{"formula": "missing O atom near the interface of a Si4O5N2 film on Si(001)", "case": "4.7 Å into the amorphous Si4O5N2 from interface 1, total charge 0, reaction: among the atoms of Si-Si + HF, a step that breaks F-H and forms Si-H and Si-F", "xc": "r2SCAN meta-GGA", "remark": "one path at one site in one model; a more direct path may be much lower; may include a change elsewhere in the stack; not checked against measurements", "transition-state energy relative to the isolated neutral site and gas-phase HF [eV]": 0.22}